formula  symmetry  functional  E_f [eV atom⁻¹]
NiAs-type LaI  -  GGA-PBEsol  -1.3
Y-Cu-Au compound Y₃CuAu₂  P3̄m1  PET-OMAD-S (machine-learned potential)  -0.7